| compound | symmetry | case | method | remark | formation energy [eV/atom] | experiment |
|---|---|---|---|---|---|---|
| Li6BiSb | P4/mmm | 1 + 1 superlattice | MACE-MPA-0 (machine-learned potential) | - | -0.6 | - |
| Ga3BAs4 | P-43m | - | PBEsol | - | -0.1 | - |
| BeCdSSe | P3m1 | - | PBEsol | - | -0.6 | - |
| Li3Sb | Fm-3m | - | MS2 | doubtful: it includes the strain energy of another functional's geometry | -0.7 | - |
| TiGe3 | I4/mmm | - | r2SCAN | - | 0.0 | - |
| ZnSiN2 | R3m | - | PBEsol | - | -0.6 | - |
| CdHgSe2 | P-4m2 | - | PBEsol | - | -0.4 | - |
| WZrTi2N2 | Amm2 | - | r2SCAN | - | -1.1 | - |
| Sc4Cu3Au | Im-3m | - | PBEsol | - | -0.4 | - |
| HfNbSi2 | R-3m | - | PBEsol | - | -0.4 | - |
| TiSiC2 | R3m | - | PBEsol | - | -0.1 | - |
| VZrTiN3 | I4mm | - | LDA | doubtful: it includes the strain energy of another functional's geometry | -1.8 | - |
| Heusler TiAu2In | - | - | rev-vdW-DF2 | doubtful: it includes the strain energy of another functional's geometry | -0.3 | - |
| LaAl2Ge2 | P-3m1 | - | r2SCAN | - | -0.6 | - |
| CdHgZnTe3 | P3m1 | - | PBEsol | - | -0.3 | - |
| InGaAl2P4 | I-42m | - | PET-OMAD-S+D3(BJ) (machine-learned potential) | - | -0.4 | - |
| HfZr3C4 | Pm-3m | - | LDA | doubtful: it includes the strain energy of another functional's geometry | -1.0 | - |
| Al3N2P | P3m1 | - | PBEsol | - | -0.9 | - |
| BaAl4 | I4/mmm | - | r2SCAN | - | -0.3 | formation enthalpy = -0.243 eV/atom (298 K) |
| MoTaCN | P4/mmm | - | MACE-MPA-0 (machine-learned potential) | - | -0.5 | - |
| Ti4Al2CN | P-3m1 | - | r2SCAN | - | -1.1 | - |
| Al2Sn | Fm-3m | - | r2SCAN | - | 0.4 | - |
| TiRuNiAl | P4mm | - | PBE | - | -0.7 | - |
| Sn3Si5 | P-43m | - | PBE | - | 0.1 | - |